First-principles data

According to SevenNet-0 (machine-learned potential), Sc3TeSe [P2_1/m, #11] (remark: without LO-TO splitting) has an ω_max(Γ) of 231 cm⁻¹.